Computed values

Calculations on Ba3V2S8 (C2/c) with DFT (r2SCAN) yield a formation energy of -1.71 eV/atom.